Lu2Ni3Ga (R-3m) was studied in r2SCAN, where its magnetic moment equals 0.0 μ_B/atom. Within r2SCAN, Zr2Nb2Pb2C3 (zirconium niobium lead carbide) (P-3m1) is found to have a magnetic moment of 0.0 μ_B/atom.